At the HSE06 level, the (010) surface of In2Ga3As3Sb2 [Cm] (6.4 Å film) shows an IP of 5.15 eV.
At the r²SCAN level, a NiY2As2(11-20) slab [P6_3/mmc, #194] (8.1-Å-thick slab) shows an IP of 3.76 eV.
According to LDA, a sheet of YI3 [R-3] (2 layers) has an IP of 6.74 eV.
At the r²SCAN level, V_F[0] (site 6 of 6) in a sheet of Ta2MnF12 (30-atom supercell) shows an IP of 5.80 eV.
At the HSE06 level, a MnMg3O4(100) slab [I4/mmm, #139] (8.5-Å-thick slab) (remark: not the ground state) shows an IP of 3.40 eV.
At the HSE06 level, a chalcopyrite CuBSe2(110) slab [I-42d, #122] (5.6-Å-thick slab) shows an IP of 6.01 eV.
At the HSE06 level, an isolated sheet of SiP shows an IP of 6.34 eV.
At the HISS+SOC level, a ZnCaSbH(11-20) slab [R-3m, #166] (6.5-Å-thick slab) shows an IP of 4.66 eV.